Calculated properties

Li-rich antiphase boundary on (1 0 1) with displacement vector 1/2[1 -1 0] in L12 Al3Li / r²SCAN / excess volume per area (against the perfect crystal with as many atoms): 0.00 Å / closest Li-Li approach: 2.84 Å / closest Li-Al approach: 2.78 Å / closest Al-Al approach: 2.80 Å
asymmetric 33.6° grain boundary (-2 -13 5)/(-3 -3 2) (Σ33) in CsCl-type RhAl / r²SCAN / V_exc per unit area: 0.43 Å / closest Al-Al approach: 2.54 Å / closest Al-Rh approach: 2.39 Å / closest Rh-Rh approach: 2.58 Å
asymmetric 33.6° grain boundary (-2 -13 5)/(-3 -3 2) (Σ33) in CsCl-type NiAl / r²SCAN / V_exc per unit area: 0.32 Å / closest Al-Al approach: 2.47 Å / closest Al-Ni approach: 2.33 Å / closest Ni-Ni approach: 2.37 Å
asymmetric 33° (-1 -4 5 14)/(-1 -5 6 13) grain boundary in hcp Ru / r²SCAN / V_exc per unit area: 0.33 Å / closest Ru-Ru approach: 2.29 Å
the asymmetric 56.4° tilt grain boundary about [111], (-5 9 -4)/(-18 7 11) in fcc Ir / r²SCAN (remark: may depend on the cell's size) / V_exc per unit area: 0.29 Å / closest Ir-Ir approach: 2.44 Å
asymmetric 33.6° grain boundary (-2 -13 5)/(-3 -3 2) (Σ33) in CsCl-type RuAl / r²SCAN / V_exc per unit area: 0.28 Å / closest Al-Al approach: 2.53 Å / closest Al-Ru approach: 2.38 Å / closest Ru-Ru approach: 2.37 Å
Al-rich antiphase boundary on (1 0 0) with displacement vector 1/2[1 -1 0] in L12 Al3Sc / r²SCAN / excess volume per area (against the perfect crystal with as many atoms): 0.05 Å / closest Al-Al approach: 2.82 Å / closest Al-Sc approach: 2.88 Å / closest Sc-Sc approach: 4.09 Å
the asymmetric 39° grain boundary (2 -1 2)/(3 -7 14) in C11b WSi2 / r²SCAN (remark: a lower structure may exist) / V_exc per unit area: 0.43 Å / closest Si-Si approach: 2.30 Å / closest Si-W approach: 2.38 Å / closest W-W approach: 2.78 Å
asymmetric 48.2° grain boundary (5 -7 1)/(-1 -1 1) (Σ15) in fcc Rh / r²SCAN (remark: a lower structure may exist) / V_exc per unit area: 0.31 Å / closest Rh-Rh approach: 2.48 Å
77° (-7 1 5)/(0 1 -2) asymmetric grain boundary in C54-TiSi2, lattice parameters ordered a < b < c / r²SCAN / V_exc per unit area: 0.21 Å / closest Si-Si approach: 2.27 Å / closest Si-Ti approach: 2.42 Å / closest Ti-Ti approach: 2.88 Å